{"formula": "tetragonal InPd2Th2", "sg": "P4/mbm", "case": "(100) slab, t_film = 15.6 Å", "xc": "HSE03", "work function [eV]": 3.19}
{"formula": "tetragonal IrRuO4", "sg": "I41md", "case": "(110) slab, t_film = 11.2 Å", "xc": "LDA", "work function [eV]": 5.92}
{"formula": "La3GeN", "case": "(100)-cut slab, thickness ≈ 10 Å, indices referred to the ordered cell, Gd substituted for the outermost La", "xc": "PBEsol", "work function [eV]": 2.33}
{"formula": "tetragonal Bi4PdRh", "sg": "P4/mmm", "case": "(101) slab, t_film = 3.9 Å", "xc": "PBEsol", "work function [eV]": 4.27}
{"formula": "phi-In2Ag", "case": "(100) slab, t_film = 13.6 Å", "xc": "r2SCAN+SOC", "work function [eV]": 4.12}
{"formula": "tetragonal Al3Co2", "sg": "I4/mmm", "case": "(101) slab, t_film = 8.6 Å", "xc": "v2-sregTM", "work function [eV]": 4.26}
{"formula": "Cu3Pd", "case": "(100)-cut slab, thickness t ≈ 7 Å", "xc": "r2SCAN", "work function [eV]": 4.67}
{"formula": "tetragonal CuNiV2", "sg": "P4/mmm", "case": "(110) slab, t_film = 5.3 Å", "xc": "r2SCAN", "work function [eV]": 4.25}